Computed values

## YScInN3 (yttrium scandium indium nitride) in Imm2, No. 44, Sn on the In site, site fraction 1/9
vdW-DF-C09 results
calculated widest gap near the Fermi level: 1.123 eV
calculated gap between filled and empty levels: 0.000 eV

## GdYSb2 (gadolinium yttrium antimonide) in R-3m, No. 166
r²SCAN+D3(BJ) results
remark: doubtful
density of states within about 0.2 eV of the Fermi level: 0.108 states/eV per atom
spin polarisation near the Fermi level: 19.08 %